F-modified W(110) (7.1 F nm⁻² added to the bare surface), recoil ejection of W from the surface, kick along the outward normal to the W atom, which has 10 W-W and 2 W-F bonds to the surface and lies 1.55 Å below the highest atom, 0.85 nm² cell at 0 K, one trajectory after a recoil of 11.98 eV, the departing fragment being the kicked atoms with any ligands that hung on them, less any that have broken away
functional: r²SCAN molecular dynamics
decelerating force on the departing fragment at 169.57 fs: 1.72 eV/Å
decelerating force on the departing fragment at 231.68 fs: 0.60 eV/Å
decelerating force on the departing fragment at 316.67 fs: 0.30 eV/Å

clean amorphous HfO2 after replacing O with 2 Br at 2.5 nm⁻², recoil ejection of Hf from the surface, kick along the outward normal to the Hf atom, which has 3 Hf-O and 4 Hf-Br bonds to the surface and lies 1.62 Å below the highest atom, 1.19 nm² cell at 0 K, one trajectory after a recoil of 12.24 eV, the departing fragment being the kicked atoms with any ligands that hung on them, less any that have broken away
functional: r²SCAN molecular dynamics
remark: may be off, as the trajectory didn't conserve energy well; a learned potential made the glass
decelerating force on the departing fragment at 335.92 fs: 1.67 eV/Å
decelerating force on the departing fragment at 434.92 fs: 0.87 eV/Å
decelerating force on the departing fragment at 710.91 fs: -0.50 eV/Å
decelerating force on the departing fragment at 848.9 fs: 0.66 eV/Å